{"compound": "Cu3Ga", "space_group": "I4/mmm", "system": "element: Cu", "method": "DFT (r2SCAN)", "average Cu 2p3/2 screening shift [eV]": 0.06}